Computed values

| crystal | case | functional | remark | result |
|---|---|---|---|---|
| V_Si defect in the near-interface region of SiO$_2$-on-Si$_{0.75}$Ge$_{0.25}$(001) with Si$_{0.75}$Ge$_{0.25}$ pseudomorphically strained to Si | within Si$_{0.75}$Ge$_{0.25}$, 3.5 Å from interface no. 1 | r2SCAN meta-GGA | one site in one model; one charge is only metastable; the defect moves or rebonds away from this site; a nearby site is lower; a lower state of another sort isn't counted; includes a wider rearrangement of the stack; the same calculation in HSE06 missed its lab check | ε(+2/0) − E$_{VBM}$, Si$_{0.75}$Ge$_{0.25}$ -0.28 eV |
| Ni on Si's site near the interface of pseudomorphic Si0.75Ge0.25 on Si(001) | 1.9 Å into the Si from interface 1, Si coordination 4 | TASK | one site in one model | ε(0/-1) − E$_{VBM}$, Si$_{0.75}$Ge$_{0.25}$ 0.30 eV; ε(-1/-2) − E$_{VBM}$, Si$_{0.75}$Ge$_{0.25}$ 0.71 eV |